Calculated properties

Compound & Space group & System & Functional & Remark & Result \\
\hline
BeO4Te & I-4, tetragonal & +1.8% shear strain between [100] and [001] & PBEsol & - & ε(0) 5.6 \\
InSb (indium antimonide) & Pmmn, orthorhombic & - & PBE & - & near-Fermi-level density of states (DOS, window half-width ≈ 0.2 eV) 0.428 states/eV per atom; average electron speed at the Fermi level 10.10 10⁵ m/s \\
BiGeS4Sb & I-4m2, tetragonal & - & LDA & - & cell volume per atom 22.5 Å³ per atom \\
ordered Ge0.5Si0.5C & P-6m2, hexagonal & at 4 GPa & MACE-MPA-0+D3(BJ) (machine-learned potential) & - & cell volume per atom 13.0 Å³ per atom \\
MgCd2Zn3O6 (magnesium cadmium zinc oxide) & C222, orthorhombic & - & PBE & - & directionally averaged hole effective mass (harmonic mean) 0.366 m0 \\
intermetallic MnCoPt3Ni3 & P-4m2, tetragonal & -0.75% biaxial strain in the (001) plane & LDA & - & cell volume per atom 12.0 Å³ per atom \\
Te & Pm-3m, cubic & -1.5% biaxial strain in the (110) plane & PBEsol & - & near-Fermi-level density of states (DOS, window half-width ≈ 0.2 eV) 0.555 states/eV per atom; mean in-plane stress (negative in compression) -1.257 GPa \\
Pb3CdSn2Te6 (lead cadmium tin telluride) & Amm2, orthorhombic & - & MACE-MPA-0 (machine-learned potential) & without LO-TO splitting & maximum zone-center phonon frequency (no LO-TO splitting) 105 1/cm \\
AuCuI2 & R3m & - & PET-OMat-S (machine-learned potential) & - & ΔH_f -0.13 eV atom⁻¹ \\
smithsonite (ZnCO3) & R-3c & -1.5% biaxial strain in the (10-10) plane & PBE & - & directionally averaged hole effective mass (harmonic mean) 1.668 m0; E_strained − E_unstrained 2.906 meV per atom; mean in-plane stress (negative in compression) -2.990 GPa \\
TiIr2NiSi4 (titanium iridium nickel silicide) & Pm, monoclinic & +2.25% shear strain between [100] and [010] & PET-OMat-S (machine-learned potential) & - & E_strained − E_unstrained 0.507 meV per atom; shear stress τ 0.514 GPa \\
intermetallic NbAg7 & Im-3m, cubic & - & PBE & without LO-TO splitting & maximum zone-center phonon frequency (no LO-TO splitting) 175 1/cm \\